First-principles data

At the DFT-HSE06 level, the S–N complex (S_Si–N_i) in diamond cubic Si (lowest-energy configuration for each charge state) (remark: a charge isn't stable at this strain) shows an ε(+1/0) − E_VBM at -2% (001) biaxial strain, lowest-energy orientation of 0.922 eV, an ε(+1/0) − E_VBM at +2% (001) biaxial strain, lowest-energy orientation of 0.864 eV and an ε(+1/0) − E_VBM for the lowest-energy orientation under [110] uniaxial stress at +1% strain of 1.080 eV.